First-principles data

At the r2SCAN+rVV10 level, HfCl4 adsorbed on a full inhibitor layer of 3-hexyne (bound by hexyne → C6H9* + ½ H2; 2.7 per nm²), less one molecule per cell, on bare Cu(111) (1.48 nm² cell) shows a minimum interatomic distance between Cl of the adsorbed molecule and Cu of the substrate surface of 2.39 Å, a minimum interatomic distance between Hf of the adsorbed molecule and Cu of the substrate surface of 2.73 Å, a d(Hf_mol···C_inh), shortest of 2.26 Å, a Hf height of the precursor above the pristine layer's top heavy atom of -0.9 Å and a net molecular charge in the adsorbed state (Bader partitioning) of -0.26 e.